We ran AM05 on the cubic scandium(III) nitride (110) surface (film thickness 9.5 Å) and found that its electron affinity is 2.58 eV.
When the (111) surface of diamond cubic Si [Fd-3m] (19.0 Å film, hydrogen-capped) is calculated with DFT-PBE, the electron affinity is 3.87 eV.
We ran revPBE on the ilmenite-type cadmium metatitanate (10-11) surface (film thickness 17.3 Å) and found that its electron affinity is 2.86 eV.
When a (11-20)-oriented slab of InGaAlAs3 (approximately 8 Å thick, indexed in the unit cell of the ordered structure) is calculated with HSE06@PBE, the electron affinity is 3.77 eV.
We ran DFT-PBEsol on the ilmenite-type magnesium titanium trioxide (11-20) surface (film thickness 10.2 Å) and found that its electron affinity is 3.84 eV.
We ran RPBE on the orthorhombic Cd2ZnTe3 (110) surface [Cmc21] (film thickness 8.8 Å) and found that its electron affinity is 3.36 eV.
When a free-standing 2D crystal of 4H-lead diiodide [P63mc] (3 ML) is calculated with PBE+D3(BJ), the electron affinity is 3.82 eV.
When the rhombohedral Ga2NAs (11-20) surface [R3m] (film thickness 5.4 Å) is calculated with DFT-PBE, the electron affinity is 4.62 eV.
Measurements on La2O3 (P-3m1) find an electron affinity of 1.9 eV. We ran r2SCAN+D3(BJ)-ATM on the hexagonal lanthanum(III) oxide (0001) surface [P-3m1] (film thickness 6.2 Å) and found that its electron affinity is 1.39 eV.
When the orthorhombic In2GaP3 (010) surface [Imm2] (film thickness 12.1 Å) is calculated with HSE06@PBE, the electron affinity is 3.67 eV.
We ran DFT-r2SCAN on a free-standing 2D crystal of monoclinic W2Mo3S3Se7 [Cm] (1 layer thick) (remark: doubtful) and found that its electron affinity is 4.02 eV.
When a free-standing 2D crystal of trigonal InGaSe2 [P3m1] (4 ML) is calculated with DFT (LDA) (remark: doubtful), the electron affinity is 5.13 eV.
We ran DFT-PBE on the tetragonal barium hydride chloride (100) surface [P4/nmm] (film thickness 8.7 Å) and found that its electron affinity is 1.21 eV.
We ran rev-vdW-DF2 on a free-standing 2D crystal of rhombohedral SnBiSbTe4 [R3m] (1 layer thick) and found that its electron affinity is 4.51 eV.
We ran DFT (LDA) on a sheet of Sb3GaSeS3Te2 (remark: doubtful) and found that its electron affinity is 4.80 eV.
We ran DFT-PBE on the orthorhombic IrSbTe (010) surface [Pca21] (film thickness 12.8 Å) and found that its electron affinity is 4.41 eV.